A C atom (bonded to 3 H and N; one of 4 alike) of intact adsorbed SiMe2(NMe2)2 on amorphous HfO2 with 6.7 F per nm² (coverage 0.84 per nm²) was studied in PBEsol ΔSCF on r2SCAN+rVV10 geometries (remark: not checked against measurements; one small patch, and a learned potential made the glass; the surface is metastable, as it has a lower form), where its core-level C 1s binding-energy shift (relative to C bonded to 3 H and N in gaseous SiMe2(NMe2)2) equals 0.64 eV.